| Formula | Symmetry | Case | Functional | Remark | Lowest principal value of the saddle's elastic dipole less the ground state's orientation average (positive if it expands the crystal) [eV] | Middle principal value of the saddle's elastic dipole less the ground state's orientation average (positive if it expands the crystal) [eV] | Highest principal value of the saddle's elastic dipole less the ground state's orientation average (positive if it expands the crystal) [eV] |
|---|---|---|---|---|---|---|---|
| sinoite (Si2N2O) | - | Be_i diffusion, path: the lowest for long-range travel along one line, charge +2 | r2SCAN | a rival form or path lies close; not checked against measurements | -24.0 | -16.1 | -8.0 |
| zinc-blende InP | F-43m | Au migration by the interstitial mechanism, path: the lowest for long-range travel, charge +1 | PBEsol | a rival form or path lies close; the same calculation in r2SCAN missed its lab check | -2.8 | -1.2 | 0.8 |
| anatase TiO2 | - | Ca_i diffusion, path: the lowest for long-range travel, charge +2 | PBEsol | a rival form or path lies close; not checked against measurements | -9.6 | 4.3 | 17.4 |
| rutile SnO2 | P4_2/mnm | Pt_i diffusion, path: the lowest for long-range travel along one line, charge +2 | PBEsol | not checked against measurements | -3.2 | -0.4 | -0.4 |
| 3C-SiC | F-43m | S migration by the interstitial mechanism, path: the lowest for long-range travel, charge +2 | PBEsol | not checked against measurements | -13.2 | -6.7 | 8.2 |
| theta-TaN | P-6m2 | migration of the Re_Ta–Vac_Ta pair, path: the lowest for long-range travel within one plane | r2SCAN | a rival form or path lies close; not checked against measurements | 7.7 | 10.8 | 20.6 |
| GaP | - | S_i diffusion, path: the lowest for long-range travel, charge 0 | PBEsol | not checked against measurements | -5.2 | 4.2 | 5.2 |
| MgO | - | migration of the N_O–Vac_O pair, path: the lowest for long-range travel, charge -1 | r2SCAN | a rival form or path lies close; not checked against measurements | 2.9 | 3.6 | 21.8 |